Ir(cyclo[CCH2CH2CHCHCH2CH2CH])(acac) adsorbed on Ir(111), acac: acetylacetonate by rev-vdW-DF2 => shortest bond from adsorbate Ir to surface Ir 2.57 Å, shortest bond from adsorbate C to surface Ir 2.10 Å, longest C-C bond length within the adsorbate 1.56 Å, longest Ir-O bond length within the adsorbate 2.32 Å, C-O bond length within the adsorbate 1.26 Å, longest Ir-C bond length within the adsorbate 2.18 Å